First-principles data

ZnBe3O4 in I-42m, at 600 K by r²SCAN => ω at 50% κ_ph accumulation (100 nm grains) 172 1/cm, ω at 90% κ_ph accumulation (100 nm grains) 504 1/cm
hexagonal As1 Ba1 Ga1 O1 in P6₃mc, electrons in the conduction band by r2SCAN+SOC => S at carrier concentration 1e+18 cm⁻³ and T = 900 K -491 uV/K, S at carrier concentration 1e+19 cm⁻³ and T = 900 K -294 uV/K, S at carrier concentration 1e+20 cm⁻³ and T = 900 K -107 uV/K
rhombohedral Sr₂FeRhO₆ (strontium iron rhodium oxide) in R3̄ by r2SCAN+U => ⟨ω_ph⟩ 301 1/cm, Debye temperature from the first moment of the phonon density of states 578 K, largest frequency gap in the phonon band structure 81 1/cm, energy of zero-point lattice vibrations 56.1 meV atom⁻¹, heat capacity per unit mass at constant volume and 298 K 0.475 J/(g K)
monoclinic K3 Li1 Na2 O6 Te1 in Cc, free holes by HSE06+SOC (remark: The holes are so heavy that they may hop rather than move in bands, which the calculation assumes) => S at carrier concentration 1e+18 cm⁻³ and T = 900 K 844 uV/K, S at carrier concentration 1e+19 cm⁻³ and T = 900 K 646 uV/K, S at carrier concentration 1e+20 cm⁻³ and T = 900 K 448 uV/K, S at carrier concentration 1e+21 cm⁻³ and T = 900 K 249 uV/K
orthorhombic cesium tetrafluoroberyllate in Pnma by r²SCAN => r.m.s. amplitude of vibration of fluorine parallel to the a axis at 298 K 0.157 angstrom, √⟨u_b²⟩ of F at 298 K 0.163 angstrom, rms vibrational amplitude of fluorine in the c direction at 298 K 0.162 angstrom
tetragonal Ca1 Na2 O12 P4 in P4/nbm by r²SCAN => heat capacity per unit mass at constant volume and 298 K 0.770 J/(g K)
tetragonal Cd3 Mg2 S4 Te1 in I4̄m2 by r2SCAN+rVV10 and r2SCAN => square of the largest thickness-shear coupling factor k 4.2 %, largest thin-film piezoelectric coefficient e_31,f 0.34 C/m2, highest piezoelectric harvester figure of merit 1.6 GPa
tetragonal Sb4 Sc5 Te1 in I4/m by r²SCAN => room-temperature resistivity 20.0 μΩ·cm
orthorhombic intermetallic Ca₂ZnBi₂ in Cmc2₁ by r2SCAN+rVV10 and r2SCAN => elastic constant C11 93.3 GPa, elastic constant C12 33.0 GPa, elastic constant C13 27.1 GPa, elastic constant C22 71.7 GPa, elastic constant C23 22.3 GPa, elastic constant C33 35.0 GPa
cubic magnesium silicide in Fm3̄m, evaluated at temperature T = 600 K by r²SCAN => cubic anharmonic force as a percentage of the harmonic force at classical thermal displacements 28, Γ_4ph as a percentage of Γ_total for heat-carrying phonons 17, percentage contribution of tunneling to thermal conductivity 3
rhombohedral Y₆RhO₁₂ (yttrium rhodium oxide) in R3̄, evaluated at temperature T = 300 K by r²SCAN => Λ_median of heat-carrying phonons 40 nm, thermal-conductivity-weighted median phonon group velocity 3.4 km/s, median relaxation time of heat-carrying phonons 9.1 ps
rhombohedral Ge1 O6 Sc2 Zn1 in R3 by r²SCAN => powder SHG coefficient 2.31 pm/V, largest second-harmonic generation d coefficient for all-parallel polarisations 3.16 pm/V, nonlinear optical Miller delta δ_M 0.066 pm/V